First-principles data

LiSrHg$_2$F$_8$ (P$\bar{1}$)
functional: r²SCAN
calculated total gap width in the non-metallic spin channel: 3.34 eV

Tl3PrSm2Se6 (C2/m)
functional: r2SCAN+rVV10
m$_e$*[100]: 0.50 m_0
electron effective mass along the b axis: 0.52 m_0
electron effective mass perpendicular to the ab plane: 4.8 m_0

SrZnB$_2$O$_5$ (C2)
functional: HSE
calculated E$_g$: 5.5 eV

BaCuAgAs$_2$ (I$\bar{4}$m2)
functional: r²SCAN
avg. Bader charge (Ba): 1.32 e
avg. Bader charge (Cu): 0.15 e
avg. Bader charge (Ag): -0.03 e
avg. Bader charge (As): -0.72 e

TaRu$_2$Zn (P4/mmm)
functional: r²SCAN
mean Ta Bader volume: 12.5 Å³
mean Ru Bader volume: 17.1 Å³
mean Zn Bader volume: 11.3 Å³

La6SbAs3Te2 (C2/m)
functional: r2SCAN+rVV10
plasma frequency ω$_p$: 3.31 eV
v$_F$,rms: 6.10 ×10⁵ m/s
interconnect figure of merit ρλ: 28.1 ×10⁻¹⁶ Ω m²
plasma frequency along the direction where it is lowest: 3.15 eV
largest intraband plasma frequency: 3.44 eV
product of bulk resistivity and mean free path (ρ$_{0λ}$) along the optimal axis: 26.2 ×10⁻¹⁶ Ω m²

strontium silver nitride (Sr2AgN) (R-3m)
functional: HSE
calculated E$_g$: 0.3 eV

C$_{14}$H$_{12}$MnN$_2$O$_6$ (P2$_1$/c)
functional: r2SCAN+rVV10
elastic modulus c$_{11}$: 139 GPa
elastic modulus c$_{12}$: 25.9 GPa
elastic modulus c$_{13}$: 29.0 GPa
elastic modulus c$_{22}$: 24.1 GPa
elastic modulus c$_{23}$: 15.3 GPa
elastic modulus c$_{33}$: 22.8 GPa

Na$_3$IrO$_4$ (Cmmm)
functional: r²SCAN
formation energy from the elements: -1.4 eV per atom

SrAu2InGa (I-4m2)
functional: r²SCAN
Au 5d electron count per atom (filled states): 9.7
centre of gravity of the occupied Au 5d states with respect to the Fermi energy: -4.89 eV
In 5s electron count per atom (filled states): 1.3
centre of gravity of the occupied In 5s states with respect to the Fermi energy: -5.64 eV
In 5p electron count per atom (filled states): 2.3
centre of gravity of the occupied In 5p states with respect to the Fermi energy: -3.35 eV

Sm$_3$GaO$_6$ (Cmc2$_1$)
functional: r2SCAN shifted to the HSE06 gap
remark: 4f levels left out
optical absorption edge at 1 μm⁻¹ (direct transitions only): 5.56 eV
calculated blueshift of the absorption onset from the bandgap: 0.24 eV
optical absorption edge at 10 μm⁻¹ (direct transitions only): 6.12 eV
absorption coefficient at 589 nm from direct transitions: 0.00 per μm
ideal solar conversion efficiency of a 0.5 micron thick PV cell without phonon-assisted absorption: 0.0 %

Ac2CoFeO6 (P4/mmm)
functional: r2SCAN+U
formation energy from the elements: -2.7 eV per atom